At the r²SCAN on r²SCAN+rVV10 geometries level, an O atom (in a molecule with no bond to the surface; bonded to C and Si; accepting an H bond from O; one of 2 alike) of intact adsorbed SiHMe(OEt)2 on hydroxylated α-cristobalite SiO₂(101) (single silanols, 4.9 OH/nm²) (0.61 nm⁻² coverage) shows a Bader atomic charge q(O) in the electronic ground state of -1.39 e, a net Bader charge of the core-ionized oxygen atom, core-hole charge included of -0.80 e and an increase in the adsorbate's Bader electron population with the core hole (an overestimate of the charge transfer) of 0.07.